DFT results

CsRbCdCa2O4 (Cm, no. 8) was studied in r²SCAN+D4, where its average high-frequency dielectric constant equals 3.499 and its static refractive index n(0) averaged over directions equals 1.871.

TiGeO4 (Cmmm) was studied in DFT (PBEsol) (remark: doubtful), where its average high-frequency dielectric constant equals 5.978 and its static refractive index n(0) averaged over directions equals 2.445.

Within r²SCAN+D3(BJ), LiMgH3 (R3c, no. 161) is found to have an average high-frequency dielectric constant of 3.628, a static refractive index n(0) averaged over directions of 1.905 and a n_e − n_o of 0.011.

YIn2GaN4 (Pmm2) was studied in DFT (PBEsol) (remark: doubtful), where its average high-frequency dielectric constant equals 7.660 and its static refractive index n(0) averaged over directions equals 2.768.

SrAl2O4 (Ama2, no. 40) was studied in r2SCAN meta-GGA, where its average high-frequency dielectric constant equals 2.753 and its static refractive index n(0) averaged over directions equals 1.659. When SrAl2O4 (P21) is measured, the refractive index is 1.649 (at 589 nm, least principal value).

Within r2SCAN meta-GGA, RbCdSbBr5Cl (P1) is found to have an average high-frequency dielectric constant of 3.376 and a static refractive index n(0) averaged over directions of 1.837.

Au2SbAsS4 (P1, no. 1) (-1% biaxial strain in the (010) plane) was studied in DFT (PBEsol) (remark: doubtful), where its average high-frequency dielectric constant equals 10.90 and its static refractive index n(0) averaged over directions equals 3.301.

KAgF2 (P6_3/mmc, no. 194) was studied in PBEsol+D3(BJ), where its average high-frequency dielectric constant equals 2.761, its static refractive index n(0) averaged over directions equals 1.661 and its n_e − n_o equals -0.041.

Within r²SCAN+D4, ZnAlBSe4 (I-4, no. 82) (on the lattice of ZnAlBS4) is found to have an average high-frequency dielectric constant of 6.614, a static refractive index n(0) averaged over directions of 2.572 and a n_e − n_o of -0.043.

Within r2SCAN meta-GGA, Na2LaBiTe4 (P2/m, no. 10) is found to have an average high-frequency dielectric constant of 8.549 and a static refractive index n(0) averaged over directions of 2.924.

YTl2BiSe4 (P2/m, no. 10) was studied in HLE16, where its average high-frequency dielectric constant equals 8.316 and its static refractive index n(0) averaged over directions equals 2.884.

ordered AlSi0.25Ge0.75P (Cm, no. 8) (-2% biaxial strain in the (001) plane) was studied in DFT (PBEsol) (remark: doubtful), where its average high-frequency dielectric constant equals 11.05 and its static refractive index n(0) averaged over directions equals 3.324.